Computed values

crystal  space group  method  crystal density [g cm⁻³]  energy above the lowest-energy combination of other phases [meV/atom]  crystal binding energy relative to isolated atoms [eV/atom]  D(E_F) [per eV per atom]
trigonal Co15Pt5Cu7Ge  P-3m1  r2SCAN  11.73  54  4.72  0.44